Simulation summary

Crystal  System  Method  Remark  Result
CH3CH(CH3)NC(CH3)NC(CH3)CH3 adsorbed on Al/Ni-terminated NiAl(110)  -  optB88-vdW//rev-vdW-DF2  the same calculation in rev-vdW-DF2 missed its lab check  surface binding energy of the adsorbate, Eb (negative if bound) -1.74 eV; formation energy relative to CH₄(g), NH₃(g) and H₂(g) 6.04 eV
SiPh(OMe)3 adsorbed on 4H-SiC(0001), with one OH on each top Si atom  coverage 0.56 per nm², intact  r2SCAN+rVV10  not checked against measurements; an idealized termination  adsorption energy, negative when adsorption is favourable -0.95 eV
SiCl₄ adsorbate on the clean (111) surface of platinum  adsorbed as the whole molecule, 0.94 per square nanometre  r2SCAN+rVV10  this method missed its lab check; partly dissociated, with a bond stretched by over 18%; at best metastable, as a reacted form is lower in r2SCAN+rVV10  adsorption energy, negative when adsorption is favourable -1.09 eV
O₂ on trimethylsilylated α-cristobalite SiO₂(101) (2.4 OSiMe3 and 2.4 OH per nm²)  adsorbed as the whole molecule, 0.61 per square nanometre  RPBE-D3//r2SCAN+rVV10  not checked against measurements; one of several forms of this termination; at best metastable, as a reacted form is lower in r2SCAN+rVV10  adsorption energy, negative when adsorption is favourable -0.15 eV
Hf(NMe2)4 adsorbed on bare β-Si3N4(0001)  adsorbed as the whole molecule, 0.67 per square nanometre  RPA@PBEsol//r2SCAN+rVV10  not checked against measurements; partly dissociated, with a bond stretched by over 18%; the surface is metastable, as it has a lower form  adsorption energy, negative when adsorption is favourable -8.55 eV
C₂H₄ adsorbate on the (010) face of fluorinated β-Ga₂O₃, 2.9 terminal F/nm² and 8.7 bridging F/nm²  adsorbed as the whole molecule, 0.73 per square nanometre  rev-vdW-DF2//r2SCAN+rVV10  not checked against measurements; the surface is metastable, as it has a lower form; a bond of the surface opens  adsorption energy, negative when adsorption is favourable -0.66 eV
AlHCl₂* on Al-terminated Al₃Ti(110)  -  optB88-vdW//rev-vdW-DF2  the same calculation in rev-vdW-DF2 missed its lab check  surface binding energy of the adsorbate, Eb (negative if bound) -1.90 eV; formation energy E_f with respect to solid aluminum and gaseous HCl and H₂ -3.81 eV
atomic H adsorbed on AlN(0001), with three F for every four top Al atoms  1.00/nm² coverage  RPBE-D3//r2SCAN+rVV10  not checked against measurements; the slab has an unscreened polarization field; a bond of the surface opens  adsorption energy, negative when adsorption is favourable -0.90 eV; Ead referenced to 0.5 H₂ 1.39 eV
CO/Rh(211)  -  rev-vdW-DF2  this method missed its lab check  surface binding energy of the adsorbate, Eb (negative if bound) -2.17 eV; formation energy relative to CH₄(g), H₂O(g) and H₂(g) 0.58 eV
EtOH adsorbed on chlorinated monoclinic HfO2(-111), with 2.3 terminal Cl and 6.9 bridging Cl per nm²  coverage 0.76 per nm², intact  rev-vdW-DF2//r2SCAN+rVV10  not checked against measurements  adsorption energy, negative when adsorption is favourable -0.51 eV
CH₂F₂ adsorbed at the bare (110) facet of RuAl  adsorbed as the whole molecule, 1.00 per square nanometre  r2SCAN+rVV10  this method missed its lab check  adsorption energy, negative when adsorption is favourable -0.34 eV
C₂H₆/Mo(321)  -  optB88-vdW//rev-vdW-DF2  the same calculation in rev-vdW-DF2 missed its lab check  surface binding energy of the adsorbate, Eb (negative if bound) -0.40 eV; formation energy referenced to gas-phase CH₄ and H₂ 0.31 eV
adsorbed SiH₄ on Si-terminated tetragonal MoSi₂(112)  -  r2SCAN+rVV10//rev-vdW-DF2  the same calculation in rev-vdW-DF2 missed its lab check  surface binding energy of the adsorbate, Eb (negative if bound) -0.22 eV
SiF3I adsorbed on Si-terminated Mo3Si(110)  -  optB88-vdW//rev-vdW-DF2  the same calculation in rev-vdW-DF2 missed its lab check  surface binding energy of the adsorbate, Eb (negative if bound) -0.55 eV; formation energy referenced to gas-phase HF, SiH₄, HI and H₂ -5.15 eV
HBr adsorbate on the clean (111) surface of nickel  adsorbed as the whole molecule, 1.20 per square nanometre  r2SCAN+rVV10  this method missed its lab check; at best metastable, as a reacted form is lower in r2SCAN+rVV10  adsorption energy, negative when adsorption is favourable -0.41 eV
SiH3(OH) adsorbed on bare Cu(111)  coverage 1.14 per nm², intact  vdW-DF2  the same calculation in r2SCAN+rVV10 missed its lab check; at best metastable, as a reacted form is lower in r2SCAN+rVV10  adsorption energy, negative when adsorption is favourable -0.26 eV